Task: estimate the r2SCAN result for Ag₆Al₂Si₂O₉ (P1̄).
Answer: enthalpy of formation -1.84 eV atom⁻¹

Q: What does r2SCAN+rVV10 give for ordered W₀.₅Mo₀.₅Te₂ (P6̄m2)?
A: The enthalpy of formation is -0.19 eV atom⁻¹.

Task: estimate the r2SCAN+rVV10 result for CsAuICl₂ (I4/mmm).
Answer: enthalpy of formation -1.11 eV atom⁻¹

Q: What does r2SCAN give for RbCuHgF6 (F-43m)?
A: The enthalpy of formation is -1.97 eV atom⁻¹.

Task: estimate the HSE06 result for spinel HgCr₂O₄.
Answer: enthalpy of formation -1.76 eV atom⁻¹

Task: estimate the LDA result for CeIr₂Ge₂ (P4/nmm).
Answer: enthalpy of formation -0.76 eV atom⁻¹

Q: What does r2SCAN give for lacunar spinel GeV₄S₈?
A: The enthalpy of formation is -1.04 eV atom⁻¹.

Q: What does r2SCAN give for TaRhAs (Pnma)?
A: The enthalpy of formation is -0.51 eV atom⁻¹.